CrOsO$_{6}$ (space group P4/mbm); r²SCAN; density of states N(E) averaged over approximately E$_{F}$ ± 0.4 eV: 0.419 states/eV per atom
SnGe7C4 (space group Cm); r²SCAN; density of states N(E) averaged over approximately E$_{F}$ ± 0.4 eV: 0.114 states/eV per atom
Cr5B3 (space group I4/mcm); PW91; density of states N(E) averaged over approximately E$_{F}$ ± 0.4 eV: 0.791 states/eV per atom
InAg$_{7}$O$_{4}$ (space group C2/m); r²SCAN+rVV10; density of states N(E) averaged over approximately E$_{F}$ ± 0.4 eV: 0.072 states/eV per atom
TiRuIr$_{2}$O$_{8}$ (space group Cmm2); SCAN; density of states N(E) averaged over approximately E$_{F}$ ± 0.4 eV: 0.451 states/eV per atom
RuCo2NiSi8 (space group Cmmm), at 7.5 GPa; GGA-PBEsol; density of states N(E) averaged over approximately E$_{F}$ ± 0.4 eV: 0.306 states/eV per atom
TiNbCo$_{4}$ (space group Pmma); DFT-LDA; density of states N(E) averaged over approximately E$_{F}$ ± 0.4 eV: 1.445 states/eV per atom; largest on-site spin moment: 0.000 μ_B
W2TaReS8 (space group P-6m2); optB88-vdW; density of states N(E) averaged over approximately E$_{F}$ ± 0.4 eV: 0.376 states/eV per atom; degree of spin polarisation around E$_{F}$: 5.08 %; largest on-site spin moment: 0.231 μ_B
Pt$_{3}$Pd$_{5}$Si$_{8}$ (space group Pm), +1.2% shear deformation between [001] and [010]; r²SCAN; density of states N(E) averaged over approximately E$_{F}$ ± 0.4 eV: 0.242 states/eV per atom; energy relative to the unstrained structure: 0.571 meV/atom; tangential stress: 1.051 GPa
monoclinic GeNbSi7W3 (space group Cm); GGA-PBEsol; density of states N(E) averaged over approximately E$_{F}$ ± 0.4 eV: 0.223 states/eV per atom
Al3V3N8 (space group P-6), -0.8% uniaxial strain along [1-100]; GGA-PBE (remark: doubtful); density of states N(E) averaged over approximately E$_{F}$ ± 0.4 eV: 0.162 states/eV per atom
PbSiGe$_{2}$ (space group P-4m2), chemically ordered, P-4m2; r²SCAN; density of states N(E) averaged over approximately E$_{F}$ ± 0.4 eV: 0.090 states/eV per atom